{"compound": "baddeleyite-type hafnia", "system": "interstitial Ti atom (Ti_i), charge +2, atom: Hf with 7 O at 2.07 to 2.25 Å and 1 Ti at 2.53 Å, 2.5 Å from the defect", "method": "DFT (r2SCAN)", "remark": "the ground state's spin is unsure", "Bader charge of Hf (ground state) [e]": 2.46, "change in the Bader charge of Hf (from the perfect crystal) [e]": -0.19}
{"compound": "amorphous SiOCN containing 11 atomic percent hydrogen (modeled as Si40O40N18C10H14)", "system": "reaction Si-C + HF → Si-F + H-C of one molecule with one Si-C bond, lowest among the bonds of this kind examined", "method": "r2SCAN+rVV10", "remark": "this method missed its lab check on reaction energies; the glass is a bond-switching model", "reaction energy (from the free gas and the empty glass, negative if favourable) [eV]": -3.55}
{"compound": "extra H atom at an interstitial site near the amorphous Al2O3/amorphous SiO2 interface", "system": "host a-SiO2, depth from interface 2: 1.5 Å, bonded neighbors: 1 O at q = +1, 1 Al at q = -1", "method": "hybrid DFT (HSE06)", "remark": "one site in one model", "net spin moment (charge state 0) [μB]": 1, "intrinsic atomic orbital (IAO) charge of the H atom (charge state 0) [e]": 0.09, "largest Hirshfeld spin of one atom, on H (charge state 0) [μB]": 0.58}
{"compound": "gaseous Ta(SH)4⁻", "system": "singlet, anion of: tetrakis(sulfanyl)tantalum", "method": "r2SCAN-D4//ωB97X-D3(BJ)", "remark": "a ground state's spin is unsure", "electronic energy of the triplet relative to the singlet [eV]": 0.03}
{"compound": "O vacancy near the interface of SiO2 on the polar faces of GaN", "system": "amorphous SiO2 on GaN(0001) (Ga face), interface no. 1, 1.2 Å from the interface into the SiO2, nearest neighbours 1 Ga + 1 Si", "method": "DFT (r2SCAN)", "remark": "one site in one model; a metastable level in HSE06; the same calculation in HSE06 missed its lab check", "transition level above valence band of GaN (+2/+1) [eV]": 1.93, "transition level above valence band of GaN (+1/0) [eV]": 1.41}
{"compound": "4-cation-layer unsupported (101) slab of anatase TiO2 (space group I41/amd)", "system": "cell: 2×1, cell area: 39 Å², H2O uptake: 4 per face per cell", "method": "LDA on r2SCAN+rVV10 geometries", "remark": "the same calculation in r2SCAN+rVV10 missed its lab check", "surface energy (mean of both faces, relative to the crystal and free H2O at 0 K) [J/m²]": -1.21, "energy change from the bare film (per H2O taken up, negative if favorable) [eV]": -1.201}
{"compound": "amorphous Si2N2O surface terminated with 1.7 NH2, 3.4 OH and 3.4 NH groups per nm²", "system": "Mo(CO)6 adsorbed, lateral cell area: 1.18 nm²", "method": "r2SCAN+rVV10", "remark": "one patch of a glass that a learned potential made; the slab has a lower form", "change in the cell's dipole moment on adsorption (positive if its positive end points outward) [e Å]": -0.05, "zero-point correction to the adsorption energy [eV]": 0.02, "harmonic entropy of adsorption (250 °C, 1 bar) [J/(mol K)]": -172}
{"compound": "gaseous YF3", "system": "name: yttrium trifluoride", "method": "ωB97M-V//ωB97X-D3(BJ)", "change in the cation's energy on relaxing from the neutral's geometry [eV]": -1.14, "change in the anion's energy on relaxing from the neutral's geometry [eV]": -0.21}
{"compound": "amorphous oxide with a metal composition of In:Ga:Zn = 5:1:6", "system": "Zn atom (bonded to 5 O; 2.79 Å from the defect) at interstitial H (charge +1; as a hydroxyl; nearest metals Zn at 2.6 Å, Zn at 2.6 Å, In at 2.6 Å, Zn at 2.8 Å and Zn at 2.8 Å)", "method": "LAK on r2SCAN geometries", "remark": "such values missed their lab check; a learned potential made the glass; includes a lasting rearrangement of the glass", "quadrupole coupling C_Q of ⁶⁷Zn [MHz]": -17.8}
{"compound": "amorphous oxide with a metal composition of In:Ga:Zn = 2:3:1", "system": "O atom (bonded to 3 Ga; 3.21 Å from the defect) at interstitial H (charge -1; as a hydroxyl; nearest metals Ga at 2.5 Å, Ga at 2.7 Å, In at 2.8 Å, In at 3.0 Å and Ga at 3.2 Å)", "method": "HSE06 on r2SCAN geometries", "remark": "such values missed their lab check; a learned potential made the glass; it may ionize in a larger cell; metals trap two of the electrons, and in HSE06 such forms are almost never as stable as charge +1", "quadrupole coupling C_Q of ¹⁷O [MHz]": 6.10}
{"compound": "amorphous In-Zn-O with In:Zn = 1:1", "system": "O atom (bonded to 2 In and 2 Zn at 2.01 to 2.18 Å), defect-free, melt-quenched sample 3", "method": "r2SCAN with semicore states", "remark": "such values missed their lab check; a learned potential made the glass", "quadrupole coupling C_Q of ¹⁷O [MHz]": 2.66}
{"compound": "amorphous In-Ga-Zn oxide (In:Ga:Zn = 3:1:1)", "system": "O atom (bonded to 2 In, 1 Ga and 1 Zn; 3.16 Å from the defect) at interstitial H (charge -1; as a hydroxyl; nearest metals Zn at 2.5 Å, Ga at 2.5 Å, Zn at 2.5 Å, In at 2.6 Å and In at 2.8 Å)", "method": "DFT (r2SCAN)", "remark": "not checked against measurements; a learned potential made the glass; it may ionize in a larger cell; metals trap two of the electrons, and in HSE06 such forms are almost never as stable as charge +1; includes a lasting rearrangement of the glass; without the cell's charged background, about 0.2 eV higher per unit of positive charge; with the core hole its sign may differ", "initial-state O 1s binding-energy shift (relative to its element's mean in the defect-free film) [eV]": 0.59, "initial-state O 1s binding-energy shift (relative to the same atom without the defect) [eV]": 0.41}